DFT results

Compound	Symmetry	Case	Functional	Remark	Electron affinity (EA) [eV]	observed
Cd2SSe(11-20) surface	R3m	8.4 Å film	HSE06@PBE	-	4.05	-
CaHF(110) surface	F-43m	9.5 Å film	DFT-PBE	-	0.97	-
zinc-blende GaN(110) surface	-	9.7 Å film	hybrid DFT (HSE06)	-	3.90	GaN (wurtzite, P63mc): electron affinity = 4.2 eV
Sc2SeTe2	-	sheet	hybrid DFT (HSE06)	doubtful	4.41	-
CuCl	-	(110) film, about 9 Å thick, with Br for the outermost Cl	DFT-PBEsol	-	4.06	-
HgCdSeTe(11-20) surface	R3m	8.9 Å film	DFT-PBEsol	-	4.48	-
WTiMoS6	Cm	sheet, 1 layer	PBE+D3(BJ)	-	5.73	-
alpha-PtO2	P-3m1	2D slab, 2 layers	revTPSS	-	5.33	-